Computed values

compound & system & functional & remark & result \\
\hline
N on O's site in amorphous In-Zn oxide (In:Zn = 2:1) & at an O site originally bonded to In at 2.04 Å, In at 2.05 Å, In at 2.11 Å, Fermi level at the conduction band minimum, against ½N2 and ½O2 & HISS & a learned potential made the glass; not checked against measurements, and a related check on crystals missed; a single hole may be bound too weakly; one site in one model & formation energy (charge 0) 4.83 eV \\
single gas-phase pair of neutral Ar and Hf atoms & b = 0 trajectory on the lowest electronic state found, as a function of relative translational energy & scalar-relativistic LDA & not checked against measurements; lacks spin-orbit coupling, which matters here & distance of closest approach (at 1 eV) 2.185 Å; distance of closest approach (at 3 eV) 1.945 Å; distance of closest approach (at 10 eV) 1.655 Å; distance of closest approach (at 30 eV) 1.376 Å; distance of closest approach (at 100 eV) 1.076 Å \\
EI fragmentation pathway MgS + e⁻ → Mg⁺ + S + 2e⁻ (gas phase) & - & r2SCAN-D4//ωB97X-D3(BJ) & not checked against measurements & thermochemical threshold energy at 0 K 9.70 eV \\
gaseous RhI4 & name: rhodium tetraiodide & B2GP-PLYP-D3(BJ)//ωB97X-D3(BJ) & not checked against measurements; a ground state's spin is unsure; spin-contaminated; probably a little low, as the bonds to iodine come out too short & anion vertical detachment energy 4.27 eV \\